First-principles data

At the DFT-r2SCAN level, Ru substituting for Al at the Σ5 (210)[001] symmetric tilt grain boundary in L12 Al3Sc (one solute atom per 1.12 nm²) (remark: not checked against measurements) shows a ΔW_sep per solute atom (Rice-Wang), as-cleaved solute site, negative for embrittlement of 2.08 eV, a change in the Griffith work of interfacial separation due to the solute (solute left at the site where cleavage finds it) of 0.30 J/m² and a FS segregation energy of the solute from a substitutional site in bulk Al3Sc, solute remaining at the site exposed by cleavage (negative = bound) of 1.11 eV.
According to detailed balance with unit sticking on optB88-vdW//rev-vdW-DF2, adsorbed CH3NCH2 on Si/Ti-terminated Ti5Si3(0001) (remark: the same calculation in rev-vdW-DF2 missed its lab check on binding energies; the program warned about an electronic state) has a log10(k_des/s⁻¹) at 200 °C of -11.2, a log10(k_des/s⁻¹) at 300 °C of -6.1 and a log10(k_des/s⁻¹) at 400 °C of -2.6.
According to rev-vdW-DF2, a two-layer vdW heterostructure stacked AbA CaC with MoSe2 beneath H-MoSTe (S-Mo-Te from the bottom) (stacking listed bottom to top, anions in uppercase, layers strained to a common in-plane lattice constant) (remark: not checked against measurements; sensitive to the choice of valence shells) has a total energy minus that of the AbA BcB stacking sequence of 9.45 meV per unit cell and a perpendicular distance between facing atomic planes of neighbouring layers of 3.050 angstrom.
At the transition-state theory on HSE06-D3(BJ)//r²SCAN+rVV10 level, the reaction O-H* + Ru(EtCp)(NC4H4) → O-Ru(EtCp)* + pyrrole (Ru(EtCp)(NC4H4) = (ethylcyclopentadienyl)(pyrrolyl)ruthenium) on model native oxide of Mo: a-MoO3, 4.1 OH nm⁻² (cell footprint 1.46 nm², gas pressure set to 10 Pa) (remark: r2SCAN+rVV10 missed its lab check on sticking probabilities; an upper limit; from a constrained structure, not a true saddle; one patch of a glass that a learned potential made; with estimated vibrations) shows a log₁₀ of the net reaction rate per surface site (s⁻¹) at 150 °C, side reactions ignored of -0.3, a log₁₀ of the net reaction rate per surface site (s⁻¹) at 250 °C, side reactions ignored of 0.1, a log₁₀ of the net reaction rate per surface site (s⁻¹) at 350 °C, side reactions ignored of -0.2 and a log₁₀ of the net reaction rate per surface site (s⁻¹) at 450 °C, side reactions ignored of -0.3.
At the rev-vdW-DF2 level, the Langmuir–Hinshelwood step NH3* + Cl* → NH2* + HCl* on the (111) surface of Rh precovered with 6.0 Cl per nm² (supercell area of 1.01 nm²) (remark: this method missed its lab check on clean surfaces' barriers) shows an E_TS − E_IS, with the reactants adsorbed separately as the initial state of 2.00 eV and a reverse activation barrier from the separately adsorbed products of 0.60 eV.
According to ωB97X-D3(BJ), gaseous GeHF2⁻ (singlet, anion of: difluorogermyl radical) has a Ge partial atomic charge (Hirshfeld) of -0.07 e, a H partial atomic charge (Hirshfeld) of -0.18 e and a Hirshfeld charge per F atom of -0.37 e.
According to DFT-r2SCAN, a suspended (100)-oriented film, 0.64 nm in thickness, of titanium nitride (TiN) (Fm-3m) (3 layers of atoms, upper face decorated with ordered hydrogen adatoms (5.6 nm⁻²), J ∥ [001], T = 300 K) (remark: not checked against measurements; the adsorbed layer is unstable against desorbing as molecules) has a ballistic-limit G/W (chemical potential shift Δμ = -0.2 eV) of 7.25 G₀/nm, a ballistic-limit G/W (chemical potential shift Δμ = -0.1 eV) of 7.07 G₀/nm, a ballistic-limit G/W (chemical potential shift Δμ = +0.1 eV) of 7.17 G₀/nm and a ballistic-limit G/W (chemical potential shift Δμ = +0.2 eV) of 8.18 G₀/nm.
At the TASK on r²SCAN geometries level, Ge (Fd-3m) with P on 1.56% of the Ge sites (6.8×10²⁰ cm⁻³) (periodic array of neutral dopants, at the undoped r2SCAN lattice, no spin-orbit coupling, conduction band edge taken at L) (remark: not checked against measurements; the sampled k-points may miss some valleys) shows a Fermi energy measured from the bottom of the conduction band of 0.385 eV.
At the LAK + Landauer transport level, the fcc Cu(111) / 7 atomic planes of N-terminated WC-type TaN(0001) / fcc Cu(111) junction (listed from the bottom up, matched at 4:3:4 surface cells, strained by up to 0.4%, each crystal's close-packed rows turned from the last one's by 30° then 30°, the two leads twinned) (remark: the same calculation in r2SCAN missed its lab check on sharp joins of pure metals; an idealized interface) shows a RA product of 7.13 fΩ m², a mean probability of electron backscattering at the interface of 88.9 % and a Landauer–Büttiker conductance per unit area of 0.1245 ×10¹⁵ S/m².
According to scalar-relativistic PBE0, a pair of neutral Nb and Ir atoms in vacuum (head-on impact, CM-frame energies, lowest electronic state obtained) (remark: not checked against measurements; lacks spin-orbit coupling, which matters here) has a r_min(E = 1 eV) of 1.676 angstrom, a r_min(E = 3 eV) of 1.634 angstrom, a r_min(E = 10 eV) of 1.531 angstrom, a r_min(E = 30 eV) of 1.378 angstrom and a r_min(E = 100 eV) of 1.162 angstrom.
According to scalar-relativistic LDA, a pair of neutral B and Ge atoms in vacuum (lowest-energy electronic solution found, vs. two non-interacting atoms) (remark: not checked against measurements) has a V(r = 0.8 Å) of 68.41 eV, a V(r = 0.9 Å) of 43.09 eV, a V(r = 1 Å) of 27.22 eV, a V(r = 1.1 Å) of 16.81 eV, a V(r = 1.2 Å) of 9.531 eV and a V(r = 1.3 Å) of 4.461 eV.
At the DFT-HSE06 level, an As vacancy defect complexed with a H interstitial in zinc-blende gallium arsenide (charge +1, spin 1/2, about Cs symmetry, nucleus: As with 4 Ga at 2.44 to 2.48 Å, 2.48 Å from the atom with the most spin, mean of 2 alike) (remark: this charge is never the stable one; the isotropic part lacks core polarization; in a test radical the isotropic part was over 25% off the all-electron value) shows a smallest-magnitude principal value of the ⁷⁵As hyperfine tensor of 55.1 MHz, a principal HFCC A(⁷⁵As), intermediate in magnitude of 59.0 MHz and a ⁷⁵As A-tensor principal value A_3 (ordered by increasing magnitude) of 91.7 MHz.
At the B3LYP-D4/C-PCM level, the second transition state in the aqueous cleavage of the Si-O bond of Si(OH)-O at a corner of the cube Si8O12, whose other corners bear H (a cluster model of SiO2) by HF2⁻ (3 further explicit waters, etchant at 1 mol/L, associative path; at this point: Si-O breaks and H transfer) shows a Si-O bond distance (bond to the leaving group) of 2.029 angstrom and an absolute value of the imaginary frequency of 163 cm-1.
According to r²SCAN with HSE06 band edges, a substitutional Gd impurity at the Ti site in anatase titanium dioxide (under the most favourable growth conditions for the dopant, Δμ_Gd = -8.31 eV and Δμ_Ti = -7.8 eV relative to the elemental phases) (remark: the guest's 4f shell is frozen; not checked against measurements) has a formation energy in the -1 charge state with the Fermi level at the valence band maximum of 4.43 eV and a formation energy with the Fermi level at midgap of 2.61 eV.
According to HSE06-D3(BJ)//r²SCAN+rVV10, the reaction Ga(N2H4)* + N2H4(g) → Ga(N2H4)2* at a top Ga atom (originally bonded to 3 F and 2 O) on fluorinated (010)-oriented beta-phase Ga2O3, fluorine areal density 11.6×10¹⁴ cm⁻² (1.37 nm² supercell) (remark: not checked against measurements; a state may be metastable; the surface is metastable, as it has a lower form) has a reaction energy of ligand uptake of -1.19 eV.
According to RPBE on r²SCAN+rVV10 geometries, one Ta atom on a free-standing h-BN sheet, one layer thick, with a 21.8° grain boundary built from 5-7 dislocation cores with B-B bonds (remark: the same calculation in r2SCAN+rVV10 missed its lab check) has an E_ads at the most favorable site, referenced to the isolated atom, positive for binding of 1.51 eV, an energy at the penetration transition state, referenced to the free atom of 0.67 eV, a ΔE at the most stable site, relative to an adatom on the defect-free sheet of -1.41 eV and an energy at the through-sheet saddle point with respect to an adatom on the defect-free sheet of 0.77 eV.
At the PBEsol on rescaled r²SCAN geometries level, an isolated [111] wire in vacuum, 0.59 nm in diameter, of cobalt monosilicide (CoSi) (P2_13) (longitudinal transport at 300 K, one 20-atom Co10Si10 unit per period) (remark: not checked against measurements; a lower magnetic state may have been missed) shows a ballistic-limit conductance (chemical potential shift Δμ = -0.2 eV) of 2.13 G₀, a ballistic-limit conductance (chemical potential shift Δμ = -0.1 eV) of 1.82 G₀, a ballistic-limit conductance (chemical potential shift Δμ = +0.1 eV) of 1.72 G₀ and a ballistic-limit conductance (chemical potential shift Δμ = +0.2 eV) of 1.55 G₀.
According to DFT-HSE06, a substitutional P impurity at the Al site in wurtzite aluminum nitride (chemical potentials referenced to the elemental phases) (remark: not checked against measurements) has a formation energy with the Fermi level at midgap of 3.36 eV, a lowest-formation-energy charge state at midgap of 2 e, a formation energy in the +2 charge state with the Fermi level at the valence band maximum of -2.23 eV, a formation energy in the 0 charge state with the Fermi level at the valence band maximum of 5.77 eV, a formation energy in the -2 charge state with the Fermi level at the valence band maximum of 15.19 eV and a formation energy in the -4 charge state with the Fermi level at the valence band maximum of 26.25 eV.
At the ωB97M-V//r²SCAN+rVV10 with a CCSD(T) cluster correction level, the reaction H2(g) + Cl* → H* + HCl(g) (exchange with a surface group; the two bonds swap partners) at a surface Si atom on otherwise H-covered 4H-SiC(11-20) (a neighbouring C bears H, 1.07 nm² cell) (remark: not checked against measurements) shows an energy barrier measured from the adsorbed state of 2.51 eV, a saddle-point energy relative to the separated reactants of 2.44 eV and a reverse activation energy from the adsorbed products of 1.63 eV.
At the HSE06-D3//r²SCAN+rVV10 level, WCl5 adsorbed on silicon (100)-(2×1) terminated with one Cl per dimer atom (associative (non-dissociative) adsorption at 0.85 nm⁻²) (remark: not checked against measurements) shows an adsorption energy (negative if bound) of -0.54 eV.
At the r²SCAN + transition-state theory with r²SCAN vibrations level, Al3Ti (I4/mmm) (stoichiometric crystal, D022 structure) (remark: this method missed its lab check on diffusion in compounds; a lower path may exist) shows a local Arrhenius slope −k_B ∂ln D/∂(1/T) at 300 °C for net-transport, non-tracer D of Al along c of 3.73 eV, a log₁₀ of the c-axis Al diffusivity for net mass transport (not the tracer diffusivity) in cm²/s at 100 °C of -50.5, a log₁₀ of the c-axis Al diffusivity for net mass transport (not the tracer diffusivity) in cm²/s at 300 °C of -33.0, a log₁₀ of the c-axis Al diffusivity for net mass transport (not the tracer diffusivity) in cm²/s at 400 °C of -28.1, a D_0 of Al for net transport (not tracer), ∥ c of 0.6 cm²/s and an activation volume for net-transport (non-tracer) diffusion of Al along the c axis of 1.06 atomic volumes.
At the transition-state theory on rev-vdW-DF2//r²SCAN+rVV10 (no better than guessing on published processes) level, the initial uptake of tetrakis(tert-butoxo)hafnium after the inhibitor bis(dimethylamino)dimethylsilane (100 Pa; a full layer wherever it stays) on adsorbate-free W(110) against non-crystalline Si3N4 with 4.3 NH2 and 4.3 NH per square nanometre (p_precursor = 10 Pa) (remark: this method missed its lab check on sticking probabilities; first steps on ideal surfaces, not a film's selectivity; one patch of a glass that a learned potential made; the slab has a lower form; this approach missed its lab check on selectivity; uptake on W(110) may be too high) shows a log10 of the W(110)/Si3N4 uptake rate ratio at 150 °C of -17.0, a log10 of the W(110)/Si3N4 uptake rate ratio at 250 °C of -13.8 and a log10 of the W(110)/Si3N4 uptake rate ratio at 350 °C of -11.6.
At the HSE06 on r²SCAN geometries level, an O atom (bonded to 3 In and 1 Zn; 3.60 Å from the defect) at an O vacancy (charge 0; the missing O was bonded to 3 In and 1 Zn; nearest metals Zn at 1.6 Å, In at 2.0 Å, In at 2.2 Å, In at 2.4 Å and In at 3.6 Å) in In-Ga-Zn oxide (amorphous, 5:1:3 metal atomic ratio) (remark: such values missed their lab check; a learned potential made the glass; it may ionize in a larger cell) shows a ¹⁷O NMR quadrupolar coupling parameter C_Q of -2.78 MHz.
At the RPBE//rev-vdW-DF2 level, the reaction NH3* + Cl* → NH2* + HCl* on Si-terminated NbSi2(10-12) shows an E_TS − E_IS, with the reactants adsorbed separately as the initial state of 1.27 eV.